DFT results

Within r2SCAN, crystalline Ir3Al deposited on a-ZrO2, with 4.5 interfacial O atoms per nm² (remark: a learned potential made the glass) is found to have a separated-electrode WF of 5.514 eV and a work per unit area to separate the interface without relaxation of 2.899 J m⁻².

Within r2SCAN, crystalline Ti3ZrN4 deposited on a-HfO2 (remark: a learned potential made the glass) is found to have a separated-electrode WF of 2.513 eV and a work per unit area to separate the interface without relaxation of 1.810 J m⁻².

Within r2SCAN, Ru3Sb deposited on a-ZrO2 (remark: a learned potential made the glass) is found to have a separated-electrode WF of 4.472 eV and a work per unit area to separate the interface without relaxation of 0.410 J m⁻².

Within r2SCAN, Ni3Cd deposited on a-HfO2 (remark: a learned potential made the glass) is found to have a separated-electrode WF of 3.977 eV and a work per unit area to separate the interface without relaxation of 1.022 J m⁻².

Within r2SCAN, crystalline Zr3WN4 deposited on a-ZrO2, with 4.5 interfacial O atoms per nm² (remark: a learned potential made the glass) is found to have a separated-electrode WF of 5.509 eV.

Within r2SCAN, crystalline W3TaN4 deposited on a-Al2O3, with 7 interfacial O atoms per nm² (remark: a learned potential made the glass) is found to have a separated-electrode WF of 6.086 eV.

Within r2SCAN, crystalline Ru3Cd deposited on a-ZrO2 (remark: a learned potential made the glass) is found to have a separated-electrode WF of 4.685 eV and a work per unit area to separate the interface without relaxation of 1.352 J m⁻².

crystalline Ta3Ru deposited on a-Al2O3 was studied in r2SCAN (remark: a learned potential made the glass), where its separated-electrode WF equals 4.641 eV and its work per unit area to separate the interface without relaxation equals 3.043 J m⁻².